Calculated properties

1. wurtzite ZnSe (P6_3mc), +1% uniaxial deformation along [0001], cell otherwise fixed: DFT-PBE E(ε) − E(0) 0.557 meV/atom, uniaxial stress (tension positive) 1.079 GPa
2. TiHf2SiO8 (Cmm2), +2% (100) biaxial strain: DFT-PBE (remark: doubtful) E(ε) − E(0) 14.60 meV/atom
3. wurtzite GaP, +1.5% (0001) biaxial strain: PET-OMAD-S (machine-learned potential) E(ε) − E(0) 4.936 meV/atom, average of the two in-plane principal stresses (tension taken as positive) 2.572 GPa
4. LiCs2SbI6 (Fm-3m), +1.5% (001) biaxial strain, out-of-plane dimension fixed: DFT-r2SCAN E(ε) − E(0) 1.952 meV/atom, average of the two in-plane principal stresses (tension taken as positive) 0.459 GPa
5. Bi2Se (P-3m1), +3% biaxial strain in the (10-10) plane: PET-MAD-S 1.6 (machine-learned potential) E(ε) − E(0) 9.478 meV/atom, average of the two in-plane principal stresses (tension taken as positive) 1.524 GPa
6. RhRe (P4/mmm), +2% uniaxial deformation along [110], cell otherwise fixed: PET-OMAD-S (machine-learned potential) E(ε) − E(0) 8.746 meV/atom, uniaxial stress (tension positive) 9.780 GPa
7. TiMg2SiO6 (R3), +2.4% axial strain in the [11-20] direction: DFT-PBEsol E(ε) − E(0) 5.058 meV/atom, uniaxial stress (tension positive) 7.565 GPa
8. Cu2AgCo (C2/m), +3% (001) biaxial strain, out-of-plane dimension fixed: EAM (force field) E(ε) − E(0) 19.45 meV/atom, average of the two in-plane principal stresses (tension taken as positive) 7.389 GPa
9. Pb2TiSnO6 (I4mm), -1% uniaxial strain along [100]: SevenNet-l3i5 (machine-learned potential) E(ε) − E(0) 0.818 meV/atom, uniaxial stress (tension positive) -1.936 GPa
10. Sb3O7F (Cmmm), +2% (010) biaxial strain: PET-OMat-S (machine-learned potential) E(ε) − E(0) 12.84 meV/atom, average of the two in-plane principal stresses (tension taken as positive) 7.871 GPa
11. TiHfS4 (P-3m1), +1% (0001) biaxial strain: rev-vdW-DF2 E(ε) − E(0) 1.961 meV/atom, average of the two in-plane principal stresses (tension taken as positive) 1.662 GPa
12. SiGe (Pmma), -1% (010) biaxial strain: DFT-PBEsol E(ε) − E(0) 2.509 meV/atom, average of the two in-plane principal stresses (tension taken as positive) -1.853 GPa
13. Zr4HfN5 (C2/m), [010], [100] shear strain component = +3%: MACE-MPA-0 (machine-learned potential) E(ε) − E(0) 5.558 meV/atom, tangential stress 4.904 GPa
14. TiHfCaBaO6 (I-4), -4.5% (001) biaxial strain: MACE-MPA-0 (machine-learned potential) E(ε) − E(0) 50.34 meV/atom, average of the two in-plane principal stresses (tension taken as positive) -14.23 GPa
15. HfVO4 (Pc), -1% biaxial strain in the (001) plane: PET-OMat-S (machine-learned potential) E(ε) − E(0) 2.403 meV/atom, average of the two in-plane principal stresses (tension taken as positive) -3.537 GPa
16. InCaRbP2 (P-4m2), +1.2% (001) biaxial strain: MACE-MPA-0 (machine-learned potential) E(ε) − E(0) 1.222 meV/atom, average of the two in-plane principal stresses (tension taken as positive) 0.461 GPa
17. cubic TaNaO3, +1.5% axial strain in the [001] direction: DFT-PBE E(ε) − E(0) 3.448 meV/atom, uniaxial stress (tension positive) 5.862 GPa
18. Ga2InP2As (Imm2), -1.2% axial strain in the [100] direction: DFT-PBE E(ε) − E(0) 1.145 meV/atom, uniaxial stress (tension positive) -1.294 GPa
19. La-123 (Cu3LaBa2O7), +2% (001) biaxial strain: DFT-PBEsol (remark: doubtful) E(ε) − E(0) 8.113 meV/atom, average of the two in-plane principal stresses (tension taken as positive) 4.996 GPa
20. Ga4Te2SeS (P3m1), +2.4% (0001) biaxial strain: DFT (LDA) E(ε) − E(0) 8.799 meV/atom, average of the two in-plane principal stresses (tension taken as positive) 2.220 GPa
21. MoSiC2 (P-4m2), +3% (001) biaxial strain: DFT-r2SCAN (remark: doubtful) E(ε) − E(0) 18.47 meV/atom
22. CaBa4O5 (I4/mmm), +1.6% (100) biaxial strain, out-of-plane dimension fixed: PET-OMat-S+D3(BJ) (machine-learned potential) E(ε) − E(0) 4.960 meV/atom, average of the two in-plane principal stresses (tension taken as positive) 2.295 GPa
23. Cu2Ag2Co (R3m), +0.5% (0001) biaxial strain: EAM (force field) E(ε) − E(0) 0.455 meV/atom, average of the two in-plane principal stresses (tension taken as positive) 1.017 GPa
24. Mo2SSeTe2 (P3m1), +1.5% (0001) biaxial strain: PBE+D3(BJ) E(ε) − E(0) 5.452 meV/atom, average of the two in-plane principal stresses (tension taken as positive) 2.877 GPa